First-principles data

Calculations on the reaction Si-CH3 + HBr → Si-Br + CH4 of one molecule with one Si-CH3 bond in Si40C44H60 model of a-SiC:H at 42 at% H (at one 1.89 Å bond picked for a low product, with the attacked Si bonded to 4 C, and the leaving C to 3 H and 1 Si at angles of 104°, 109° and 122° to the bond, at the transition state) with r2SCAN+rVV10 (remark: the glass is a bond-switching model; the highest of 2 saddles; a higher saddle may lie on the way) yield a Bader charge of the attacked Si of 2.72 e, a Bader charge of the leaving C of -0.64 e, a Bader charge of the molecule's Br of -0.56 e and a Bader charge of the transferred H of 0.25 e.